SrMg2InSn (No. 107), (1 0 0) slab, 7.0 Å thick film; AM05 (remark: doubtful: it includes the strain energy of another functional's geometry); surface energy 0.89 J/m²
NaCd4P3 (R-3m); r²SCAN; formation energy -0.27 eV per atom
Sc3Sb2Te (No. 12); PET-MAD-S 1.6 (machine-learned potential); volume 25.6 Å³ per atom
PtPdNi2Ge4 (No. 6); LAK; density of states within about 0.4 eV of the Fermi level 0.315 states/eV per atom
Mg2NbPd3 (No. 123), (1 1 0) slab, 10.3 Å thick film; r2SCAN+D3(BJ)-ATM; surface energy 1.76 J/m²
MgO (No. 156); AM05; theoretical widest gap near the Fermi level 3.489 eV; theoretical gap between filled and empty levels 3.489 eV [experimental value: MgO (magnesia, Fm-3m): band gap 7.8 eV]
Sr2NbN3 (C2/c), (001) surface, 6.2 Å film; HSE06; electron affinity 1.92 eV
TiPd2SiGe (I4mm); r²SCAN; volume 15.8 Å³ per atom
CdO, (101)-oriented film, around 10 Å in thickness; HISS; theoretical smallest direct gap 2.842 eV
Cu2HgSnTe4 (No. 121), substitutional selenium impurity at the tellurium site, 1 out of 16; r²SCAN; lattice constant a 6.240 Å; lattice constant c 12.29 Å; mean distance from the doped site to its 4 nearest neighbours 2.569 Å; change in volume per atom -1.210 %
CoSi (No. 62), (1 0 0) slab, 10.6 Å thick film; r²SCAN; surface energy 2.77 J/m²
Zn6S5Te (No. 146), neutral vacant zinc site (site 2 of 4), simulation box of 24 atoms; BEEF-vdW; theoretical gap between filled and empty levels 0.000 eV
Sr2CuNiGeSi (Pmm2); MACE-MPA-0 (machine-learned potential) (remark: doubtful: it relaxed to a cell whose proportions differ from the given one's by over 8%); volume 23.6 Å³ per atom
W2TiVO8 (No. 25), neutral vanadium interstitial, simulation box of 24 atoms; MS-PBEl; density of states within about 0.4 eV of the Fermi level 0.429 states/eV per atom; spin polarisation near the Fermi level 12.95 %; net spin moment of the cell 7.961 μB; largest spin moment on one atom 2.573 μB
Bi3Te4, substitutional iodine impurity at the tellurium site (6-fold site) in a sheet, with 6.25% iodine; PBEsol; work function 4.37 eV
MgScRh4 (No. 216); PBEsol+DMFT; largest lasting moment of a d shell in the paramagnet 0.073 μB; largest instantaneous moment of a d shell 1.214 μB
IrAu8 (No. 139), (1 1 0) slab, 6.1 Å thick film; HSE06 (remark: doubtful: it includes the strain energy of another functional's geometry); surface energy 1.01 J/m²
ordered Hf0.5Zr0.5Si0.5Ge0.5O4 (No. 119); PBEsol (remark: doubtful); mean electron effective mass 0.75 electron masses
Ca5Pd4Ag (No. 123), (1 1 0) slab, 7.4 Å thick film; LDA; density of states within about 0.2 eV of the Fermi level 0.382 states/eV per atom
La2Ir3RhGe4 (No. 115), neutral rhodium-on-germanium antisite defect (site 1 of 3), 30-atom supercell, elemental reference states; r²SCAN; formation energy 1.10 eV
Au7Ag2 (No. 162), substitutional zinc impurity at the gold site (next to 6 Ag and 6 Au), 1 out of 21; HSE06 (remark: doubtful); substitution energy -0.19 eV
FeSb2O6 (P42/mnm), (100) surface, 4.7 Å film; N12 (remark: doubtful: it includes the strain energy of another functional's geometry); surface energy 1.05 J/m²
L12 Fe3Ga (Pm-3m); HSE03; density of states within about 0.4 eV of the Fermi level 0.485 states/eV per atom; spin polarisation near the Fermi level -48.33 %; largest spin moment on one atom 2.863 μB [experimental value: Fe3Ga (Fm-3m): ordered moment 1.5 μB (for Fe, 298 K, site A)]
Mg4In3 (No. 176), substitutional silver impurity at the magnesium site (next to 9 In and 3 Mg), 1 out of 16; PET-MAD-S 1.6 (machine-learned potential); substitution energy 0.17 eV
TaNi2Al (Fm-3m), (110) surface, 6.3 Å film; SevenNet-l3i5 (machine-learned potential); surface energy 1.72 J/m²
K4ZnSb2 (R-3m), (11-20) surface, 11.9 Å film; r²SCAN; theoretical smallest direct gap 1.045 eV
MgS (No. 136), substitutional arsenic impurity at the sulfur site, 1 out of 16; r²SCAN; net spin moment of the cell 0.999 μB; largest spin moment on one atom 0.349 μB
CaP2N4 (No. 9), neutral vacant nitrogen site (site 2 of 4), 28-atom supercell, elemental reference states; PET-OMat-S (machine-learned potential); formation energy 3.01 eV
Hf9TaNb2O3 (No. 164); r²SCAN; volume 17.4 Å³ per atom
Na5HCl2F2 (C2/m); r²SCAN; mean electron effective mass 0.74 electron masses
SrTeF6 (No. 12), (0 1 0) slab, 9.5 Å thick film; r2SCAN+D3(BJ)+SOC; ionization potential 6.51 eV
RhMn2NiSe8 (No. 12); PBEsol (remark: not the ground state); net magnetic moment 0.45 μB per atom